DFT results

Compound; Symmetry; System; Method; Remark; Result
wurtzite GaN; P63mc; Na on Ga's site, charge +1, 3 unpaired electrons, no free-carrier scattering, 1e20 defects/cm³; HSE06 (partly with r2SCAN force constants) + T-matrix and Boltzmann transport; "the same calculation in r2SCAN missed its lab check on dopants that give free carriers; the defect's scattering is probably a little low; leaves out scattering by the defect's spin or reorientation; the change in the bonds probably reaches beyond the atoms calculated; from a small supercell, whose images affect the defect strongly"; "mean phonon-defect scattering rate (1 THz) 0.48 ns⁻¹; mean phonon-defect scattering rate (1.5 THz) 2.5 ns⁻¹; mean phonon-defect scattering rate (2 THz) 8.5 ns⁻¹; mean phonon-defect scattering rate (3 THz) 55 ns⁻¹; mean phonon-defect scattering rate (4 THz) 140 ns⁻¹; mean phonon-defect scattering rate (6 THz) 70 ns⁻¹"
B4 OZn; -; manganese replacing zinc (Mn_Zn), q = +1, S = 4/2, without phonon–carrier scattering, n_def = 1×10²⁰ cm⁻³; HSE06 (partly with r2SCAN force constants) + T-matrix and Boltzmann transport; "the same calculation in r2SCAN missed its lab check on dopants that give free carriers; the defect's scattering is probably a little low; leaves out scattering by the defect's spin or reorientation; from a small supercell, whose images affect the defect strongly"; "mean phonon-defect scattering rate (1.5 THz) 4.5 ns⁻¹; mean phonon-defect scattering rate (2 THz) 15 ns⁻¹; mean phonon-defect scattering rate (3 THz) 31 ns⁻¹; mean phonon-defect scattering rate (4 THz) 29 ns⁻¹"
GaInO4Zn; R3m; tantalum replacing gallium (Ta_Ga), ordered approximant, net defect charge +2 e, 1×10²⁶ defects/m³, e-ph scattering omitted; r2SCAN + T-matrix and Boltzmann transport; "this method missed its lab check on dopants that give free carriers; the defect's scattering is probably a little low; the real, disordered material conducts heat much less well"; mean phonon-defect scattering rate (1.5 THz) 3.8 ns⁻¹
4H-CSi; -; rhenium replacing carbon (Re_C), 4H polytype, C k site, charge state +3, Re relaxed off-site, free-carrier scattering neglected, defect concentration 1×10²⁰ cm⁻³; PBEsol (partly with r2SCAN force constants) + T-matrix and Boltzmann transport; "the same calculation in r2SCAN missed its lab check on dopants that give free carriers; the defect's scattering is probably a little low; from a small supercell, whose images affect the defect strongly"; "mean phonon-defect scattering rate (2 THz) 7.7 ns⁻¹; mean phonon-defect scattering rate (3 THz) 410 ns⁻¹; mean phonon-defect scattering rate (4 THz) 420 ns⁻¹; mean phonon-defect scattering rate (6 THz) 140 ns⁻¹; mean phonon-defect scattering rate (8 THz) 180 ns⁻¹; mean phonon-defect scattering rate (12 THz) 230 ns⁻¹"